According to RPBE ΔSCF on r2SCAN+rVV10 geometries, a B atom (bonded to 3 H, and to 3 Ru of the surface) of intact adsorbed BH3 on bare Ru(0001) (coverage 0.99 per nm²) (remark: its lab check passed, but had no case like this) has a B 1s binding energy (referenced to the Fermi level, calibrated to one measured line) of 189.13 eV.
According to r2SCAN+rVV10//rev-vdW-DF2, CH3CH2OH* + F* → CH3CH2O* + HF* on Mo(110) (10.7 F/nm² precoverage) (lateral cell area: 1.12 nm²) (remark: not checked against measurements; the layer rearranges into a higher form than its reference, and a lower one may exist; an adsorbed state may be short-lived; the layer has a lower arrangement that the search missed) has an energy of reaction with all species adsorbed separately of 0.00 eV.
At the optB88-vdW//r2SCAN+rVV10 level, HfCl4 adsorbed on a full inhibitor layer of pivalic acid (bound by tBuCOOH → C5H9O2* + ½ H2; 3.4 per nm²) on clean Cu(111) (slab cell with a surface area of 1.48 nm²) (remark: not checked against measurements) shows an energy change on adsorption of the intact molecule (negative if bound) of -0.46 eV.
At the PBE0-D3(BJ)//ωB97X-D3(BJ) level, the gas-phase dissociation Ga(C5Me5)Me → Ga(C5Me5) + CH3 (remark: not checked against measurements) shows a ΔE_diss(0 K) of 0.42 eV.
According to LAK on r2SCAN geometries, an In atom (neighbours O at 2.10, 2.13, 2.19, 2.20, 2.27 and 2.37 Å; nearest metal In at 3.06 Å; 5.25 Å from the defect) at an O vacancy (charge +1; the missing O was bonded to 2 In and 1 Zn; nearest metals In at 2.1 Å, In at 2.3 Å, Zn at 2.3 Å, In at 3.0 Å and In at 3.2 Å) in amorphous indium gallium zinc oxide with an atomic ratio of In:Ga:Zn = 2:1:3 (remark: a learned potential made the glass; this form is never the stable one in HSE06) has a s-projected atomic spin population (PAW sphere) of 0.003 electrons, a np↑ − np↓ within the atomic PAW sphere of 0.002 electrons and a d-orbital spin population in the atom's PAW sphere of 0.001 electrons.
According to r²SCAN, magnesium- and titanium-codoped wurtzite Al0.67Sc0.33N, with 8.33% and 8.33% of cation sites occupied, respectively (zero stress, one Al24Sc16Ti4Mg4N48 special quasirandom structure (SQS), single-domain) (remark: not checked against measurements; functionals disagree widely) has an e33 of 3.07 C/m².
According to GGA-PBEsol, Y-doped wurtzite Al0.75Sc0.25N with Y on 8.33% of cation sites (biaxially strained (-2%) (0001) film, single Al32Sc12Y4N48 SQS, coherent polarization reversal through the layered hexagonal phase) (remark: not checked against measurements) has a barrier height for polarization switching of 371.2 meV per formula unit and a ΔE(reversed − initial), same dopant site occupancy of 12.7 meV per formula unit.
According to RPBE + transition-state theory with r2SCAN vibrations, the Pd-site vacancy at the Pd-terminated surface of the Fe2P-type Pd2Si(10-11) slab (lowest-energy termination, no surface reconstruction) (remark: the same calculation in r2SCAN missed its lab check on pure metals' adatoms; the vibrations may not be converged with the k-points; a lower path may exist; the crystal distorts easily, so it may depend on the cell; may be far off, as the crystal is nearly unstable; the path runs obliquely to this direction) has a log10 D of the defect itself, not weighted by its concentration, in cm²/s at 300 °C along [010] of -14.0, a log10(δD_s / cm³ s⁻¹) at 100 °C along [010], stoichiometric crystal of -34.7, a log10(δD_s / cm³ s⁻¹) at 300 °C along [010], stoichiometric crystal of -25.9 and a log10(δD_s / cm³ s⁻¹) at 400 °C along [010], stoichiometric crystal of -23.5.
At the rev-vdW-DF2 on r2SCAN+rVV10 geometries level, a single Xe atom on a pristine freestanding hexagonal SiO2 bilayer (remark: r2SCAN+rVV10 missed its lab check on the few such cases measured; partly strain, at r2SCAN+rVV10's lattice constant) shows an energy at the translocation transition state relative to the isolated gas species and membrane of 3.06 eV, an energy barrier Eb for crossing the membrane from the physisorption well of 3.20 eV and a barrier from the energy minimum inside the pore to the highest point along the translocation pathway of 2.11 eV.
According to ωB97X-D3(BJ), gaseous AgCl⁺ (doublet, cation of: silver monochloride) has an Ag–Cl distance of 2.479 Å.
According to r2SCAN+rVV10, a single Ru_ad on TiN(111) + 1 ML F (adlayer at the next N lattice positions) (remark: an idealized termination) has a nearest-neighbour distance to F at the saddle point for the most facile hop of 1.99 Å, a height above the topmost atom of the clean surface at the saddle point of the lowest-barrier hop of 0.71 Å, a net atomic charge from Bader analysis at the saddle of the easiest hop of -0.12 e and an absolute Hirshfeld spin moment of the adatom at the saddle point of the easiest hop of 0.00 μB.
According to ωB97M-V//ωB97X-D3(BJ), gaseous FeI2(CO)2 (name: dicarbonyldiiodoiron) (remark: not checked against measurements; far from the other functionals; a ground state's spin is unsure) has a vertical ionisation energy (VIE) of 8.91 eV.
At the r2SCAN+rVV10 level, one NO molecule in organosilicate glass (SiCOH) with two methyl groups to three Si (modelled as Si27C18O45H54) (at one cell's bottleneck, centred 1.68 Å from the nearest atom of the undisturbed glass, closest contact N to H 2.51 Å, at the transition state) (remark: the glass is a bond-switching model; the search can miss sites where the gas takes an electron or reacts; one of the path's saddles is unconfirmed, so the barrier may be too low; the top is approximate, as no saddle converged) shows a highest harmonic vibrational wavenumber of the guest in the rigid glass of 1980 1/cm, a 2nd highest harmonic vibrational wavenumber of the guest in the rigid glass of 120 1/cm, a harmonic vibrational frequency of the guest's 3rd highest mode with the glass atoms frozen of 100 1/cm, a harmonic vibrational frequency of the guest's 4th highest mode with the glass atoms frozen of 80 1/cm and a harmonic vibrational frequency of the guest's 5th highest mode with the glass atoms frozen of 80 1/cm.
According to HSE06, the nitrogen-on-oxygen substitutional defect in InGaZnO4 (amorphous, low density, 5.53 g/cm³) (at the oxygen site bound to gallium at 1.81 and 1.90 Å and to indium at 2.14 Å before defect formation) (remark: a learned potential made the glass; not checked against measurements, and a related check on crystals missed; one site in one model) has a trap level Et − Ev (+/−) of 1.58 eV.
According to rev-vdW-DF2//r2SCAN+rVV10, bis(ethylcyclopentadienyl)ruthenium adsorbed on a full inhibitor layer of bis(dimethylamino)dimethylsilane (bound by SiMe2(NMe2)2 + H* → SiC4H12N* + C2H7N; 2.0 per nm²) on non-crystalline TiO2 with 4.1 surface OH groups per square nanometer (slab cell with a surface area of 1.46 nm²) (remark: not checked against measurements; one patch of a glass that a learned potential made) has an energy change on adsorption of the intact molecule (negative if bound) of -0.70 eV.
At the rev-vdW-DF2 level, Cl adatom on freestanding monolayer 1T-HfSe2 (remark: depends on the cell's size; not checked against measurements) shows a binding energy of the free neutral atom to the sheet (positive if bound) of 1.66 eV.
According to rev-vdW-DF2, the Si2 adsorbate on the Co/Si-terminated CoSi(100) facet has a d(Si_ads–Co_surf), shortest of 2.37 Å, a shortest bond from adsorbate Si to surface Si of 2.40 Å and an internal Si-Si bond length of the adsorbate of 2.51 Å.
At the CCSD(T)//ωB97X-D3(BJ) level, SiH3N(CH3)2 + SiF2 → CH3N(CH3)SiH2SiHF2 (insertion, gas phase) shows a ΔH of reaction at 298 K of -118.1 kJ/mol.
According to ωB97M-V/SMD//B3LYP-D4 with 12 explicit outer waters plus a DLPNO-CCSD(T) correction found without them, the uptake of one C3H7NO3 molecule by [Ti(OH)4(H2O)2](aq) to produce [Ti(C3H6NO3)(OH)3(H2O)](aq) with loss of 2 H2O (ligand, in any protonation state: L-serinate) (remark: not checked against measurements, and ωB97M-V/SMD's mean absolute error on binding constants is 1.8 log units) has a log Keq at 25 °C of 8.6.
According to r2SCAN on HSE06 geometries, substitutional Cu on the In site in bixbyite In2O3 (space group Ia-3, cubic) (charge 0, spin 1, on the In site with 6 O at a mean 2.18 Å, about S6 symmetry, nucleus: In with 6 O at 2.13 to 2.22 Å, 3.3 Å from the atom with the most spin, mean of 6 alike) (remark: the isotropic part lacks core polarization) has an isotropic hyperfine coupling constant a_iso for ¹¹⁵In of -33.6 MHz and a ¹¹⁵In anisotropic HF coupling A_aniso (A∥ = A_iso + 2A_aniso) of 0.21 MHz.
At the ωB97M-V//ωB97X-D3(BJ) level, the gas-phase ion-pair formation e⁻ + GeCl2(OtBu) → GeCl2⁻ + OtBu⁺ (rearranged) + e⁻ (remark: not checked against measurements) shows a 0 K thermochemical limit for the reaction of 6.11 eV.
At the GGA-PBEsol level, Ru at the metal/ceramic-type coincidence boundary joining Cu(111) to the Si-terminated (111) face of 3C-SiC (1 solute per 0.72 nm², 13:9 surface unit cell match, twist angle 13.9°, SiC strain -1.4% and -1.4%) (remark: the same calculation in r2SCAN missed its lab check; an idealized interface, with no sites tried inside the SiC; the conductor would break within itself first; includes a transfer of charge that parted faces wouldn't have) shows a Rice-Wang change in work of separation per solute atom, solute on the SiC fracture surface (negative if embrittling) of 0.06 eV.
At the r2SCAN-D4/SMD//B3LYP-D4 level, the aqueous cleavage of the Al-O bond of Al(OH)2(H2O)-OSi(OH)3 (a cluster model of a silicate of Al) by NH3 (3 further explicit waters, etchant at 1 mol/L, a path on which the metal first binds the new group) (remark: this method missed its lab check; includes the metal's uptake of water; the metal may hold too few waters; forms with a further bridge, which can be much lower, were left out) shows a ΔG of the reactant complex vs. separated reactants (25 °C) of -46.2 kJ/mol, a free energy of the Al–N bond-forming transition state TS1 relative to the isolated reactants at 25 °C of 3.6 kJ/mol, a ΔG of the first intermediate (bond unbroken, new non-aqua ligand on the metal) vs. separated reactants at 25 °C of -22.1 kJ/mol, a ΔG‡ of TS2 (2 H transfers) measured from the separated reactants at 25 °C of 2.2 kJ/mol, a second-intermediate free energy referenced to the free reactants (bond not yet broken, entering group other than water bonded to the metal, 25 °C) of -7.3 kJ/mol and a ΔG(separated reactants → Al-O cleavage TS3) at 25 °C of 5.5 kJ/mol.
According to PBEsol + Boltzmann transport with a constant mean free path, Tl3Lu (space group Pm-3m, cubic) (r2SCAN-optimized geometry) (remark: the same calculation in r2SCAN missed its lab check) has a 295 K Hall concentration (unsigned, from the mean Hall coefficient) of 79.8 ×10²² cm⁻³ and a Hall mobility per nanometre of carrier mean free path (T = 295 K) of 0.0739 cm² V⁻¹ s⁻¹.
At the DD-r2SCAN level, substitutional Zn on the Si site in quartz (SiO2) (space group P3221, trigonal) (μ_tot(q = +1) = 1 μB, μ_tot(q = 0) = 0 μB, q = +1 in a metastable atomic configuration) (remark: it has rearranged away from the named sites; the same atoms are lower as another defect; such values missed their lab check) shows a vertical emission energy for radiative capture of an electron by the defect in charge state +1 of 5.99 eV, an E_abs for electron photoemission to the conduction band from q = 0 (vertical) of 9.58 eV, a vertical emission energy for radiative hole capture at charge state 0 of 1.00 eV and an E_opt (vertical), hole photoionization to the valence band from charge +1 of 4.59 eV.
According to HSE06 on r2SCAN geometries, an O atom (bonded to 2 In and 2 Zn; 2.77 Å from the defect) at an O vacancy holding one H (charge -1; as H on metal; the missing O was bonded to 2 In and 2 Zn; nearest metals Zn at 1.9 Å, In at 2.1 Å, In at 2.1 Å, Zn at 2.5 Å and In at 3.2 Å) in amorphous indium gallium zinc oxide with an atomic ratio of In:Ga:Zn = 5:1:6 (remark: such values missed their lab check; a learned potential made the glass; it may ionize in a larger cell; metals trap two of the electrons, and in HSE06 such forms are almost never as stable as charge +1) has a C_Q (e²qQ/h) of ¹⁷O of 2.07 MHz.
According to B2GP-PLYP-D3(BJ)//ωB97X-D3(BJ), the gas-phase dissociative ionization e⁻ + GeI3 → GeI2 + I⁺ + 2 e⁻ (remark: not checked against measurements) has a 0 K thermochemical limit for the reaction of 11.38 eV.
According to CCSD(T)//ωB97X-D3(BJ), the loss of Cl⁻ from LaCl2 on gas-phase electron attachment to leave neutral LaCl (remark: not checked against measurements; a ground state's spin is unsure) has a 0 K thermochemical limit for the reaction of 1.60 eV.
According to PBEsol on HSE06 geometries, a Si dangling bond (backed by three O) (charge +1; 5.6 Å into the amorphous SiO2 from the interface; nearest its centre are Si at 0.0 Å, O at 1.6 Å and O at 1.6 Å) in a stack of nitrided SiO2 on Si(001) (remark: atoms' shifts narrowly missed their lab check; one small model of the interface) has a defect-induced initial-state Si 2p CLS of a single atom at 0.0 Å from the centre of the defect of 3.03 eV, a defect-induced O 1s core-level binding energy shift (initial-state approximation, mean of 3 atoms at 1.6 Å from the defect centre) of 2.25 eV, a defect-induced initial-state Si 2p CLS of a single atom at 3.0 Å from the centre of the defect of 1.10 eV, a defect-induced initial-state O 1s CLS of a single atom at 3.0 Å from the centre of the defect of 0.87 eV, a defect-induced Si 2p core-level binding energy shift (initial-state approximation, mean of 2 atoms at 3.2 Å from the defect centre) of 1.12 eV and a defect-induced initial-state O 1s binding-energy shift for one atom 3.7 Å from the defect center (lower-valued of 2 site types at that distance) of 0.64 eV.
At the r2SCAN-D4//ωB97X-D3(BJ) level, the gas-phase dissociative ionization e⁻ + Zr(OMe) → Zr + OCH3⁺ (rearranged) + 2 e⁻ (remark: not checked against measurements; an atom's spin-orbit lowering may be too small) shows a 0 K thermochemical limit for the reaction of 12.13 eV.
According to BEEF-vdW on rev-vdW-DF2 geometries, an ordered monolayer of the thiol C18H38S (R-SH → RS* + ½ H2, R = octadecyl) on clean Ir(111) (5.24 molecules/nm², 1 per cell) (remark: not checked against measurements) has a φ (uncoated substrate) of 5.72 eV.
According to r2SCAN+rVV10, hexagonal wurtzite Al0.67Sc0.33N with a cation-site Ti fraction of 2.08% and an anion-site C fraction of 2.08% (0 GPa, Al31Sc16TiCN47 quasirandom supercell, single configuration) has an average effective coordination number of N of 3.8, a mean bond distance of N to its bonded neighbours of 1.947 Å, an average effective coordination number of C of 3.6 and a mean bond distance of C to its bonded neighbours of 2.022 Å.